## gas-phase DEA reaction MoO2Cl + e⁻ → MoOCl + O⁻
PBE0-D3(BJ)//ωB97X-D3(BJ) results
remark: not checked against measurements
thermochemical threshold at 0 K: 4.65 eV

## amorphous indium gallium zinc oxide with an atomic ratio of In:Ga:Zn = 2:1:2, In atom (bonded to 5 O; to 6 O without the defect; 3.16 Å from the defect) at an O vacancy (charge 0; the missing O was bonded to 2 Ga and 1 Zn; nearest metals Ga at 1.4 Å, Ga at 1.7 Å, Zn at 2.0 Å, Zn at 3.0 Å and In at 3.2 Å)
r²SCAN results
remark: such values missed their lab check, which had only other elements; a learned potential made the glass
¹¹⁵In NQCC (C_Q): -276 MHz
asymmetry parameter η of the electric field gradient tensor: 0.23

## an extra O atom in amorphous Ti35Al15N50, mean over cells, without zero-point energy
r²SCAN results
remark: not checked against measurements; the glass itself settled at a saddle, which makes this unsure; a most stable site has a host atom moved to another place, and a lower one may have been missed; leaves out a cell with no converged saddle; for H in metallic glasses such barriers are mostly above the measured ones; a learned potential made the glass
Ea for diffusion: 3.36 eV

## gaseous Cu(acac)(OH2), name: (acetylacetonato)(aqua)copper
binary-encounter-Bethe (BEB) theory on Hartree-Fock orbitals with an ωB97M-V threshold results
remark: not checked against measurements; its ionization threshold is unsure; Hartree-Fock's electronic state may differ from DFT's
electron collisional ionisation rate coefficient in a Maxwellian plasma with kT_e = 2 eV: 7.3e-16 m³/s
electron collisional ionisation rate coefficient in a Maxwellian plasma with kT_e = 3 eV: 4.2e-15 m³/s
electron collisional ionisation rate coefficient in a Maxwellian plasma with kT_e = 5 eV: 2.3e-14 m³/s
electron collisional ionisation rate coefficient in a Maxwellian plasma with kT_e = 10 eV: 1.2e-13 m³/s